Calculated properties

GaPO2S2 (P1), Te substituting for S (site 1 of 2), 1 in 12 by HSE06 → lattice parameter along the a axis 5.147 angstrom, cell parameter along the b axis 5.426 angstrom, c 5.553 angstrom, mean dopant–neighbour distance over the 2 closest atoms 2.501 angstrom, change in average atomic volume 2.514 %
PtK2C6N6 (P-31m), Ga_C, sublattice concentration 1/18 by PBEsol → lattice parameter along the a axis 7.441 angstrom, c 6.798 angstrom, average distance from the impurity site to its closest neighbour 1.756 angstrom, change in average atomic volume 2.200 %
PNO (Cc) by HSE06 → lattice parameter along the a axis 6.614 angstrom, cell parameter along the b axis 6.624 angstrom, c 4.638 angstrom, β (conventional cell) 131.1 degrees
SiS2 (P21/c), Pt substituting for Si, 1 in 12 by r2SCAN+D3(BJ) → lattice parameter along the a axis 6.224 angstrom, cell parameter along the b axis 7.957 angstrom, c 5.784 angstrom, mean dopant–neighbour distance over the 4 closest atoms 2.272 angstrom, change in average atomic volume 1.652 %
Sr2SiCN4 (C2/m) by r2SCAN → lattice parameter along the a axis 11.32 angstrom, cell parameter along the b axis 4.014 angstrom, c 6.721 angstrom
M-type lutetium orthotantalate (C2/c), Cd_Ta, x_Cd = 12.5% by r2SCAN → lattice parameter along the a axis 6.949 angstrom, cell parameter along the b axis 10.84 angstrom, c 5.075 angstrom, mean dopant–neighbour distance over the 4 closest atoms 2.146 angstrom, change in average atomic volume 1.321 %
PtVNb14 (P4/mmm) by r2SCAN → lattice parameter along the a axis 6.535 angstrom, c 6.530 angstrom
Ir10Pd2Sc3La6Sb9 (C222), dopants on nearby sites by r2SCAN → lattice parameter along the a axis 6.174 angstrom, cell parameter along the b axis 18.98 angstrom, c 11.17 angstrom, d_min(Pd–Pd) 3.087 angstrom
SnSi5Ge6 (P2) by r2SCAN → lattice parameter along the a axis 5.637 angstrom, cell parameter along the b axis 5.638 angstrom, c 8.905 angstrom
rubidium copper vanadium sulfide RbCu2VS4 (No. 40), K on the Rb site, 1 in 4 by HSE06 → lattice parameter along the a axis 7.515 angstrom, cell parameter along the b axis 18.49 angstrom, c 5.440 angstrom, mean dopant–neighbour distance over the 19 closest atoms 3.924 angstrom, change in average atomic volume -0.777 %
Ag2Te2O7 (Imma), Nb substituting for Te (site 2 of 2), 1 in 8 by r2SCAN → lattice parameter along the a axis 7.306 angstrom, cell parameter along the b axis 10.22 angstrom, c 7.545 angstrom, mean dopant–neighbour distance over the 6 closest atoms 1.966 angstrom, change in average atomic volume -0.410 %
monoclinic disilver carbonate, P_C, x_P = 25% by r2SCAN → lattice parameter along the a axis 3.123 angstrom, cell parameter along the b axis 9.989 angstrom, c 4.934 angstrom, mean dopant–neighbour distance over the 3 closest atoms 1.522 angstrom, change in average atomic volume 2.507 %
Ga4V2Mg (I4/mmm) by r2SCAN → lattice parameter along the a axis 6.457 angstrom, c 5.170 angstrom
BiInAu (C2/m), As_Bi, sublattice concentration 1/8 by r2SCAN → lattice parameter along the a axis 7.887 angstrom, cell parameter along the b axis 4.551 angstrom, c 9.088 angstrom, mean dopant–neighbour distance over the 3 closest atoms 2.742 angstrom, change in average atomic volume -1.691 %
InAl3P3Sb (Pmm2), Ge substituting for In, 1 in 4 by r2SCAN → lattice parameter along the a axis 4.040 angstrom, cell parameter along the b axis 4.077 angstrom, c 11.42 angstrom, mean dopant–neighbour distance over the 4 closest atoms 2.424 angstrom, change in average atomic volume -1.128 %
ordered In0.25Ga0.75P (Amm2), Mg_In, sublattice concentration 1/4 by r2SCAN → lattice parameter along the a axis 3.901 angstrom, cell parameter along the b axis 7.872 angstrom, c 11.19 angstrom, mean dopant–neighbour distance over the 4 closest atoms 2.462 angstrom, change in average atomic volume -0.530 %
Nb3TiC3 (R3m) by r2SCAN → lattice parameter along the a axis 3.115 angstrom, c 30.68 angstrom
AlAuS2 (P4_2/m) by r2SCAN → lattice parameter along the a axis 5.982 angstrom, c 6.031 angstrom, density ρ 4.433 g/cm^3, average distance from each atom to its closest neighbor 2.296 angstrom, shortest nearest-neighbor distance 2.290 angstrom
GaCoZr2 (P2_1/m) by PBEsol → lattice parameter along the a axis 5.469 angstrom, cell parameter along the b axis 3.742 angstrom, c 7.299 angstrom
HfAg3NaS4 (P-43m), Ca_Na, sublattice concentration 1/4 by r2SCAN → lattice parameter along the a axis 6.117 angstrom, mean dopant–neighbour distance over the 4 closest atoms 2.799 angstrom, change in average atomic volume 0.482 %
ordered In0.125Ga0.625Al0.25N (P-42m), Si_Ga (site 1 of 2), sublattice concentration 1/10 by r2SCAN → lattice parameter along the a axis 4.527 angstrom, c 9.013 angstrom, mean dopant–neighbour distance over the 4 closest atoms 1.789 angstrom, change in average atomic volume -0.422 %
CrMoW3N5 (P3m1), Zr_W (site 2 of 3), sublattice concentration 1/12 by r2SCAN → lattice parameter along the a axis 2.850 angstrom, c 14.03 angstrom, mean dopant–neighbour distance over the 6 closest atoms 2.247 angstrom, change in average atomic volume 0.953 %
Al4Ga3MgSr2 (C222), Li_Ga (5-fold site), sublattice concentration 1/9 by r2SCAN → lattice parameter along the a axis 6.195 angstrom, cell parameter along the b axis 6.184 angstrom, c 11.48 angstrom, mean dopant–neighbour distance over the 5 closest atoms 2.653 angstrom, change in average atomic volume 0.371 %
antiperovskite SnCa3O, Cl_O, sublattice concentration 1/7 by r2SCAN → lattice parameter along the a axis 4.877 angstrom, mean dopant–neighbour distance over the 6 closest atoms 2.662 angstrom, change in average atomic volume 3.796 %
zinc tin antimonide (ZnSnSb2) (I-42d) by r2SCAN → lattice parameter along the a axis 6.325 angstrom, c 12.63 angstrom [measured: a = 6.273, c = 12.546 Å (chalcopyrite, 298 K)]
Pb5Mg3S8 (Amm2), Be_Mg (site 1 of 2), sublattice concentration 1/6 by r2SCAN → lattice parameter along the a axis 5.824 angstrom, cell parameter along the b axis 7.950 angstrom, c 16.42 angstrom, mean dopant–neighbour distance over the 6 closest atoms 2.715 angstrom, change in average atomic volume 1.018 %
AlB2-type HfB2 (P6/mmm), Cd substituting for Hf, 1 in 8 by r2SCAN → lattice parameter along the a axis 3.130 angstrom, c 3.548 angstrom, mean dopant–neighbour distance over the 12 closest atoms 2.570 angstrom, change in average atomic volume 1.559 %
RbLi2SbBr6 (R-3) by PBEsol → lattice parameter along the a axis 6.845 angstrom, c 24.70 angstrom, density ρ 3.481 g/cm^3, average distance from each atom to its closest neighbor 2.786 angstrom, shortest nearest-neighbor distance 2.704 angstrom
GaZr2N (P6_3/mmc), Hf_Zr, sublattice concentration 1/16 by r2SCAN → lattice parameter along the a axis 3.260 angstrom, c 13.96 angstrom, mean dopant–neighbour distance over the 3 closest atoms 2.220 angstrom, change in average atomic volume -0.311 %
NbZr3N4 (R-3m), Ta_Nb, sublattice concentration 1/4 by r2SCAN → lattice parameter along the a axis 3.219 angstrom, c 31.28 angstrom, mean dopant–neighbour distance over the 6 closest atoms 2.175 angstrom, change in average atomic volume -0.047 %
Zn4Hg2STe5 (P1), Al_Zn (site 4 of 4), sublattice concentration 1/12 by r2SCAN → lattice parameter along the a axis 4.378 angstrom, cell parameter along the b axis 8.698 angstrom, c 9.801 angstrom, average distance from the impurity site to its closest neighbour 2.259 angstrom, change in average atomic volume 1.214 %
AlW, film, in (001) orientation,, with a thickness of about 11 Å by PBEsol → lattice parameter along the a axis 4.390 angstrom, average distance from each atom to its closest neighbor 2.656 angstrom, thickness d from the bottommost to the topmost atom 9.437 angstrom